When Mg2CdS3 in Cc is calculated with rVV10 (remark: doubtful: it includes the strain energy of another functional's geometry), the energy of mixing from CdS and MgS in the F-43m structure is -0.418 meV/atom.